Calculated properties

We ran DFT (PBEsol) on the band of the antisymmetric C-H stretch of CH3 bonded to N (the higher in wavenumber of 2 such; 2 modes per cell) at the reacting site after the step SiMe3(NMe2) → SiMe3* + NMe2* on clean silicon (100) surface with p(2×2) dimer buckling (cell area 1.2 nm²) (remark: not checked against measurements; the product may have lower forms; rough, from few k-points) and found that its IR band intensity per simulation cell (sum over both field directions parallel to the surface) is 27 km/mol. When Ni/Si-terminated NiSi(111) with adsorbed CO is calculated with rev-vdW-DF2 (remark: this method missed its lab check), the adsorption energy, with more negative values meaning stronger binding is -1.01 eV and the energy of formation from CH4(g), H2O(g) and H2(g) is 1.74 eV. We ran r2SCAN ΔSCF on r2SCAN+rVV10 geometries on a Cl atom (in Cl3Si; bonded to Si; one of 2 alike) of reacted SiCl4 (split into Cl3Si (on Al) and Cl (on Al)) on bare Al(111) (coverage 0.91 per nm²) (remark: its lab check passed, but had no case like this; other products may be lower) and found that its EB(Cl 2p3/2) (EF = 0, calibrated to one experimental line) is 199.36 eV. When a (001)-stacked superlattice of perovskite-structured SrTiO3 and CaTiO3 (1 and 1 cation planes in turn, stress-free, space group Pmc21, pseudocubic axes a ≤ b) is calculated with r2SCAN+rVV10 (remark: not checked against measurements; the cell is polar, so this may be a frozen ferroelectric's response; omits the quantum motion that keeps real SrTiO3 non-polar), the ionic contribution to the polarization based on formal charges is 15.7 μC/cm2. When the H2SO4-aided aqueous reaction of water with the SiO2 model cluster Si(OSiH3)2(OH)-OSiH3 that breaks the Si–O bond (3 additional explicit water molecules, 1 M preassociated etchant, associative pathway) is calculated with ωB97M-V/SMD//B3LYP-D4 (remark: this method missed its lab check), the overall free-energy barrier ΔG‡ (25 °C, largest climb from the reactants or any earlier minimum) is 73.6 kJ/mol and the log10 of the Eyring rate constant per bond (s⁻¹) at 25 °C and 1 M preassociated etchant is -0.1. When a Ni-for-Sc substitution in ScAl7N8 (Cm) (ordered alloy, at the chemical-potential limit that minimizes the defect formation energy, μ_Ni = 0 eV and μ_Sc = -3.33 eV referenced to the elements) is calculated with r2SCAN with HSE06 band edges (remark: the host itself is unstable; the chemical potentials are unsure; not checked against measurements), the formation energy E_f of the defect with charge +2 for a Fermi level at the top of the valence band is -0.01 eV, the formation energy E_f of the defect with charge +1 for a Fermi level at the top of the valence band is 0.36 eV, the formation energy E_f of the defect with charge 0 for a Fermi level at the top of the valence band is 1.34 eV, the formation energy E_f of the defect with charge -1 for a Fermi level at the top of the valence band is 4.23 eV, the formation energy E_f of the defect with charge -2 for a Fermi level at the top of the valence band is 9.12 eV and the formation energy with the Fermi level at midgap is 1.34 eV. When the inversion domain boundary of the type IDB* on (10-10) in CdS (P63mc) (after sliding sideways from the ideal structure, under 2% compressive biaxial strain in the plane, repeated every 30 Å) is calculated with HSE06 on r2SCAN geometries (remark: not checked against measurements), the calculated reference band gap, defect-free bulk is 2.188 eV. We ran HSE06 hybrid DFT on the vacancy-vacancy pair (V_{Mg}–V_{O}) in MgO (Fm-3m) (charge +1, spin 1/2, about C4v symmetry, nucleus: O with 5 Mg at 2.14 to 2.24 Å, with the most spin) and found that its ¹⁷O principal hyperfine coupling constant (smallest in magnitude) is 72.1 MHz, its ¹⁷O principal hyperfine coupling constant (middle by magnitude) is 72.1 MHz, its ¹⁷O HFC principal value Aii (greatest in magnitude) is -282 MHz and its A_iso^core(¹⁷O) is 99.0 MHz. When the band of the twist of NH2 bonded to two Si (mixed with the Mo-N stretch of N bonded to Mo and Si; the higher in wavenumber of 2 such; one mode per cell) at the reacting site after the step N-MoF5* + NH3 → N-MoF4(NH2)* + HF (earlier: MoF6 binds at N-H and loses F as HF; one surface proton had also moved) on β-Si3N4(0001) surface terminated with 6.0 NH2 and 6.0 NH per nm² (cell area 1.5 nm²) is calculated with rev-vdW-DF2 (remark: such values missed their lab check in r2SCAN+rVV10; the product may have lower forms), the harmonic frequency ω is 1105 cm⁻¹. When Zr-substituted In2O3 (Ia-3, 6.25% of the In sublattice, dopant concentration 1.9×10²¹ cm⁻³) (ordered neutral dopants, site CN = 6 (O neighbors), undoped-host lattice (r2SCAN), site sym. 2, w/o SOC) is calculated with LAK on r2SCAN geometries (remark: not checked against measurements; another form is close in energy, and other methods may prefer it), the Fermi energy measured from the bottom of the conduction band is 1.532 eV. When Zr9Pt11 (I4/m) (r2SCAN-relaxed structure) is calculated with HSE06 + Boltzmann transport with a constant relaxation time (remark: the same calculation in r2SCAN missed its lab check on Hall coefficients for a constant mean free path; the mean Hall coefficient's sign depends on the scattering that is assumed), the low-field ordinary Hall constant at 295 K for a field applied along the a direction (positive if hole-like) is -2.56 ×10⁻¹⁰ m³/C, the ordinary part of the weak-field Hall coefficient at 295 K for H//c (RH < 0 if electron-like) is 8.98 ×10⁻¹⁰ m³/C and the ordinary Hall effect (OHE) coefficient averaged over orientations at 295 K (weak field, negative for electrons) is 1.28 ×10⁻¹⁰ m³/C. We ran LAK on TaSiAs (P4/nmm) (r2SCAN-relaxed structure) and found that its a-axis ρ₀λ figure of merit in the constant-mean-free-path approximation is 29.1 ×10⁻¹⁶ Ω m², its ρ₀λ product along c (constant mean free path approximation) is 28.9 ×10⁻¹⁶ Ω m² and its resistivity × mean free path (constant MFP, based on direction-averaged conductivity) is 29.1 ×10⁻¹⁶ Ω m². We ran transition-state theory with Eckart tunneling on ωB97M-V//ωB97X-D3(BJ) on the gas-phase silylation IrCp(CO)2 + SiH4 → Ir(SiH3)(CO)2 + CpH (remark: not checked against measurements; a lower saddle may exist) and found that its log10 of the ratio of reaction rate to collision rate at 100 °C in the high-pressure limit is -21.3, its log10 of the ratio of reaction rate to collision rate at 200 °C in the high-pressure limit is -17.7, its log10 of the ratio of reaction rate to collision rate at 300 °C in the high-pressure limit is -15.3 and its log10 of the ratio of reaction rate to collision rate at 400 °C in the high-pressure limit is -13.7. When the band of the bend of CH bonded to two C (mixed with the C-C stretch of CH bonded to two C; bend of CH bonded to two C and Cu; the 4th highest in wavenumber of 8 such; one mode per cell) at the reacting site after the step aniline → NHPh* + H* (aniline dissociates at a bond to H) on clean Cu(111) (cell area 0.9 nm²) is calculated with DFT (PBEsol) (remark: such values missed their lab check in r2SCAN+rVV10; the product may have lower forms), the harmonic frequency ω is 1042 cm⁻¹. When a Zn-for-Si substitution in sinoite (Si2N2O) (charge -1, spin 1/2, about C1 symmetry, nucleus: O with 2 Si at 1.62 to 1.63 Å, 2.66 Å from the atom with the most spin) is calculated with HSE06 hybrid DFT, the p-orbital spin population in the atom's PAW sphere is 0.015 electrons. When an isolated pair of neutral C and Tl atoms (lowest electronic state found, head-on collision, by centre-of-mass energy) is calculated with scalar-relativistic PBE0 (remark: not checked against measurements; lacks spin-orbit coupling, which matters here), the minimum interatomic separation R_min in a collision at 1 eV is 1.640 Å, the minimum interatomic separation R_min in a collision at 3 eV is 1.542 Å, the minimum interatomic separation R_min in a collision at 10 eV is 1.357 Å, the minimum interatomic separation R_min in a collision at 30 eV is 1.141 Å and the minimum interatomic separation R_min in a collision at 100 eV is 0.886 Å. We ran r2SCAN meta-GGA on an O atom (bonded to 3 In and 1 Zn at 1.97 to 2.35 Å) in amorphous In-Ga-Zn oxide (In:Ga:Zn = 2:1:2) (defect-free, quenched sample 3) (remark: such values missed their lab check; a learned potential made the glass) and found that its ¹⁷O quadrupole coupling constant (C_Q) is 2.88 MHz and its asymmetry parameter of the nuclear quadrupole interaction is 0.21. When a C atom (in C5HF6O2; bonded to O and 2 C) of reacted hexafluoroacetylacetone (enol) (split into C5HF6O2 (on Ga and O) and H (on O)) on bare (010) face of beta-Ga2O3 (areal coverage of 0.73 per square nanometer) is calculated with PBEsol ΔSCF on r2SCAN+rVV10 geometries (remark: its lab check passed, but had no case like this; the surface is metastable, as it has a lower form; other products may be lower; less sure, as electrons probably drifted into a level that the hole pulls down), the EB(C 1s) (adsorbate-free surface E_vac = 0, calibrated to one experimental line) is 293.28 eV. We ran LDA on r2SCAN geometries on shear displacement of 1/2[1-10] across the (110) slip plane in GaN (F-43m) (remark: not checked against measurements) and found that its γus (normal relaxation only) is 3106 mJ/m². When Al at the (11-21)[1-100] symmetric tilt boundary in hexagonal close-packed Ru (solute coverage 1.19 atoms/nm²) is calculated with RPBE (remark: the same calculation in r2SCAN missed its lab check), the most negative segregation energy among the sites, from the most stable site in bulk Ru (negative = attractive) is -0.53 eV. We ran transition-state theory on HSE06-D3(BJ)//r2SCAN+rVV10 on the reaction O-H* + Ru(EtCp)2 → O-Ru(EtCp)* + EtCpH (Ru(EtCp)2 = bis(ethylcyclopentadienyl)ruthenium) at a full inhibitor layer of bis(dimethylamino)dimethylsilane (bound by SiMe2(NMe2)2 + H* → SiC4H12N* + C2H7N; 0.7 per nm²) on methyl-functionalized amorphous SiO2 (model of SiOCH) with 2.8 Si-CH3/nm² and 1.4 OH/nm² (10 Pa gas pressure, 1.45 nm² cell) (remark: not checked against measurements; one patch of a glass that a learned potential made; the slab may have a lower form; with estimated vibrations) and found that its Arrhenius-form activation energy for release of the gaseous product from the surface at 250 °C is 1.18 eV and its base-10 logarithm of the product desorption rate constant in s⁻¹ at 250 °C is 7.8. When the gas-phase ion-pair formation e⁻ + MoI5 → MoI4⁺ + I⁻ + e⁻ is calculated with r2SCAN-D4//ωB97X-D3(BJ) (remark: not checked against measurements), the thermodynamic threshold energy at 0 K is 5.48 eV. When IrF6* + SiI3* → IrF5* + SiFI3* on the Si-terminated IrSi(011) surface (b < a < c) is calculated with rev-vdW-DF2 (remark: this method puts whole depositions too far uphill), the ΔEr (each adsorbed species calculated separately) is -0.94 eV. We ran transition-state theory on optB88-vdW//r2SCAN+rVV10 (no better than guessing on published processes) on the initial uptake of (diisopropylamino)silane after the inhibitor aniline (100 Pa; a layer with a one-molecule gap in each cell wherever it stays) on pair of bare W(110) and, as its reference, amorphous SiO2 with 4.1 OH/nm² (precursor partial pressure 10 Pa) (remark: r2SCAN+rVV10 missed its lab check on sticking probabilities; first steps on ideal surfaces, not a film's selectivity; one patch of a glass that a learned potential made; the reference surface relaxed to a lower form; the slab has a lower form; this approach missed its lab check on selectivity; uptake on W(110) may be too high) and found that its base-10 logarithm of the uptake rate on W(110) relative to SiO2 at 150 °C is 0.0, its base-10 logarithm of the uptake rate on W(110) relative to SiO2 at 250 °C is 0.0 and its base-10 logarithm of the uptake rate on W(110) relative to SiO2 at 350 °C is 0.1.